DFT results

Within DFT (PBEsol), MgV3N (Pm-3m, no. 221) (remark: without LO-TO splitting) is found to have a highest phonon wavenumber at q = 0 (without LO–TO splitting) of 687 cm⁻¹.